First-principles data

Calculations on 2H-MoTe2 (P63/mmc) with As on 1.56% of the Te sites (4.1×10²⁰ cm⁻³) (bulk layered crystal, periodic array of neutral dopants, at the undoped r2SCAN+rVV10 lattice, no spin-orbit coupling) with TASK on r2SCAN+rVV10 geometries (remark: not checked against measurements) yield a projection of the CBM state onto As of 0.2 % and a CBM spin splitting (minority − majority) of 0.005 eV.